Calculated properties

rhombohedral FeC4O4·2H2O (space group No. 148) by r2SCAN+U+rVV10 => E_VBM − E_VBM(opposite spin) 0.08 eV, width of the fully spin-polarized energy window above the CBM 0.00 eV
CsSrTiF6 (space group Imma) by r2SCAN+U => E_VBM − E_VBM(opposite spin) 3.89 eV, width of the fully spin-polarized energy window above the CBM 0.61 eV
triclinic Bi4CoFe3O12 (space group No. 1) by r2SCAN+U => E_VBM − E_VBM(opposite spin) 0.07 eV, width of the fully spin-polarized energy window above the CBM 0.93 eV
monoclinic K2AmCl6 (space group No. 14) by r2SCAN+rVV10 => E_VBM − E_VBM(opposite spin) 0.83 eV, width of the fully spin-polarized energy window above the CBM 2.25 eV
Cs2KTiF6 (space group Immm) by r2SCAN+U => E_VBM − E_VBM(opposite spin) 4.63 eV, width of the fully spin-polarized energy window above the CBM 0.64 eV
trigonal KNpGeBr6 (space group No. 163) by r2SCAN+U => E_VBM − E_VBM(opposite spin) 0.78 eV, width of the fully spin-polarized energy window above the CBM 0.56 eV
triclinic Fe7Ti5O18 (space group No. 1) by r2SCAN+U => E_VBM − E_VBM(opposite spin) 1.09 eV, width of the fully spin-polarized energy window above the CBM 0.54 eV
monoclinic YCrW2O8 (space group No. 13) by r2SCAN+U => E_VBM − E_VBM(opposite spin) 2.31 eV, width of the fully spin-polarized energy window above the CBM 1.01 eV
triclinic Zn3Fe4Mo6O24 (space group No. 2) by r2SCAN+U => E_VBM − E_VBM(opposite spin) 1.74 eV, width of the fully spin-polarized energy window above the CBM 0.03 eV
monoclinic Tl2CaUSe4 (space group No. 10) by r2SCAN+rVV10 => E_VBM − E_VBM(opposite spin) 0.33 eV, width of the fully spin-polarized energy window above the CBM 0.84 eV
monoclinic KEu(CO3)2 (space group No. 15) by r2SCAN => E_VBM − E_VBM(opposite spin) 0.30 eV, width of the fully spin-polarized energy window above the CBM 4.04 eV
monoclinic Eu2AlH7 (space group No. 15) by r2SCAN => E_VBM − E_VBM(opposite spin) 2.72 eV, width of the fully spin-polarized energy window above the CBM 0.51 eV
pseudo-hollandite RbCr5Se8 by r2SCAN => E_VBM − E_VBM(opposite spin) 0.29 eV, width of the fully spin-polarized energy window above the CBM 0.73 eV
monoclinic KVPS5 (space group No. 12) by r2SCAN+rVV10 => E_VBM − E_VBM(opposite spin) 0.92 eV, width of the fully spin-polarized energy window above the CBM 0.67 eV
Fe3V2Sb(PO4)6 (space group R3) by r2SCAN+U => E_VBM − E_VBM(opposite spin) 0.27 eV, width of the fully spin-polarized energy window above the CBM 0.09 eV
monoclinic LiYbP4O12 (space group No. 15) by r2SCAN => E_VBM − E_VBM(opposite spin) 0.20 eV, width of the fully spin-polarized energy window above the CBM 5.58 eV